Compound	Case	Theory	Remark	Result
Si vacancy with added 2 H near the interface of SiO2 on the polar faces of 4H-SiC	3.2 Å into the 4H-SiC from its (0001) silicon-face interface with SiO<sub>2</sub> (interface 1)	DFT-r2SCAN	one site in one model; this method missed its lab check	relaxed C-H bond length, charge -1 1.091 Å; harmonic wavenumber of the C-H stretching vibration for charge state -1 3058 1/cm; anharmonically corrected C-H stretching frequency, q = -1 2921 1/cm; C-D stretch frequency in the harmonic approximation, charge state -1 2245 1/cm; ν<sub>anh</sub>(C-D), charge -1 2171 1/cm
gaseous benzotriazole	-	ωB97X-D3(BJ)	-	length of the C–H bond 1.093 Å; C-C bond length (min.) 1.383 Å; longest C–C bond 1.421 Å; C-N bond length (min.) 1.365 Å; longest C–N bond length 1.386 Å; length of the N–H bond 1.006 Å
gaseous CMe4	name: neopentane	ωB97X-D3(BJ)	-	length of the C–H bond 1.103 Å; carbon–carbon bond length 1.536 Å
gaseous CH2Ph⁺	singlet, cation of: benzyl radical	ωB97X-D3(BJ)	-	length of the C–H bond 1.094 Å; C-C bond length (min.) 1.369 Å; longest C–C bond 1.444 Å
gaseous CH3CHFCH3	name: 2-fluoropropane	ωB97X-D3(BJ)	-	length of the C–H bond 1.093 Å; carbon–carbon bond length 1.515 Å; length of the C–F bond 1.405 Å
gaseous AcOMe	name: methyl acetate	ωB97X-D3(BJ)	-	length of the C–H bond 1.091 Å; C-O bond length (min.) 1.203 Å; longest C–O bond length 1.432 Å; carbon–carbon bond length 1.505 Å
gaseous C2H2⁺	doublet, cation of: acetylene	ωB97X-D3(BJ)	-	length of the C–H bond 1.082 Å; C–C separation 1.243 Å
gaseous C2H3Cl	name: chloroethylene	ωB97X-D3(BJ)	-	length of the C–H bond 1.083 Å; C–C separation 1.320 Å; length of the C–Cl bond 1.728 Å